First-principles data

NdCo₃Si₂ [P6/mmm, No. 191] by r2SCAN meta-GGA => formation energy -0.51 eV per atom
Sr₂Pd₃H₉ [P4/mmm, No. 123] by r2SCAN meta-GGA => formation energy -0.38 eV per atom
TaNb₃Pt₄In₃Ga [P4̄2m, No. 111] by r2SCAN+rVV10 => formation energy -0.56 eV per atom
Mn4V2O9 [P-3c1] by r2SCAN+U => formation energy -2.21 eV per atom